First-principles data

When adsorbed AlH2I on Al/Rh-terminated RhAl(110) is calculated with rev-vdW-DF2 (remark: a bond is so stretched that an adsorbate may be little more than its pieces; some starts fell apart, so it may be short-lived), the shortest bond from adsorbate Al to surface Rh is 2.42 Å, the shortest bond from adsorbate Al to surface Al is 2.94 Å, the shortest bond from adsorbate H to surface Rh is 1.65 Å, the Al-H bond length within the adsorbate is 2.03 Å and the Al-I bond length within the adsorbate is 2.47 Å.
When Al(hfac)(CH3)2 adsorbed on Rh(111) (hfac: hexafluoroacetylacetonate) is calculated with rev-vdW-DF2 (remark: a bond is so stretched that an adsorbate may be little more than its pieces; some starts fell apart, so it may be short-lived), the shortest bond from adsorbate Al to surface Rh is 2.60 Å, the shortest bond from adsorbate C to surface Rh is 2.11 Å, the shortest bond from adsorbate H to surface Rh is 1.82 Å, the shortest bond from adsorbate O to surface Rh is 2.17 Å, the Al-C bond length within the adsorbate is 1.95 Å and the C-H bond length within the adsorbate is 1.18 Å.